DFT results

tetragonal VIr(101) slab, thickness t = 4.4 Å by PBEsol+DMFT => maximum PM-phase persistent d-shell moment 0.600 μ_B, largest unscreened (instantaneous) d-shell local moment 1.996 μ_B, quasiparticle mass enhancement 1.482
BaMnIn3 [Pm-3m] by PBEsol+DMFT => maximum PM-phase persistent d-shell moment 2.389 μ_B, largest unscreened (instantaneous) d-shell local moment 2.872 μ_B
CsCuF3(100) slab [P4/mbm], thickness t = 6.4 Å by PBEsol+DMFT => maximum PM-phase persistent d-shell moment 0.956 μ_B, largest unscreened (instantaneous) d-shell local moment 0.983 μ_B
γ-Nb4N3 by PBEsol+DMFT => maximum PM-phase persistent d-shell moment 0.078 μ_B, largest unscreened (instantaneous) d-shell local moment 1.635 μ_B
Ti2C [Fd-3m], As-for-Ti substitution, on 1 of 32 sublattice sites by PBEsol+DMFT => maximum PM-phase persistent d-shell moment 0.101 μ_B, largest unscreened (instantaneous) d-shell local moment 1.575 μ_B
full-Heusler Co2FeSi by PBEsol+DMFT => maximum PM-phase persistent d-shell moment 2.484 μ_B, largest unscreened (instantaneous) d-shell local moment 2.697 μ_B
Sr6NiPt [P312] by PBEsol+DMFT => maximum PM-phase persistent d-shell moment 0.000 μ_B, largest unscreened (instantaneous) d-shell local moment 0.767 μ_B, quasiparticle mass enhancement 1.007
Mn3Cr5Co [Imm2] by PBEsol+DMFT => maximum PM-phase persistent d-shell moment 0.893 μ_B, largest unscreened (instantaneous) d-shell local moment 2.056 μ_B, quasiparticle mass enhancement 1.884
Ti3Fe2Al(101) slab [P4/mmm], thickness t = 8.3 Å by PBEsol+DMFT => maximum PM-phase persistent d-shell moment 0.367 μ_B, largest unscreened (instantaneous) d-shell local moment 1.790 μ_B, quasiparticle mass enhancement 1.303
Co4Pt2Cu(11-20) slab [R-3m], thickness t = 3.9 Å by PBEsol+DMFT => maximum PM-phase persistent d-shell moment 1.620 μ_B, largest unscreened (instantaneous) d-shell local moment 1.884 μ_B, quasiparticle mass enhancement 4.120
LiMn3S4F2 [P-3m1] by PBEsol+DMFT => maximum PM-phase persistent d-shell moment 4.641 μ_B, largest unscreened (instantaneous) d-shell local moment 4.678 μ_B
TiPd6Ni [P4/mmm] by PBEsol+DMFT => maximum PM-phase persistent d-shell moment 0.651 μ_B, largest unscreened (instantaneous) d-shell local moment 1.569 μ_B
Ba4LaRu3O12 [R-3m] by PBEsol+DMFT (remark: not the ground state) => maximum PM-phase persistent d-shell moment 1.750 μ_B, largest unscreened (instantaneous) d-shell local moment 2.217 μ_B
SrRhBi [P21/m] by PBEsol+DMFT => maximum PM-phase persistent d-shell moment 0.059 μ_B, largest unscreened (instantaneous) d-shell local moment 1.080 μ_B, quasiparticle mass enhancement 1.087
K2NiF4-type Ca2SiO4, Ni-for-Ca substitution, 10% Ni substitution by PBEsol+DMFT => maximum PM-phase persistent d-shell moment 1.922 μ_B, largest unscreened (instantaneous) d-shell local moment 1.942 μ_B
RuCo3CuAl3 [P4mm] by PBEsol+DMFT => maximum PM-phase persistent d-shell moment 1.221 μ_B, largest unscreened (instantaneous) d-shell local moment 1.714 μ_B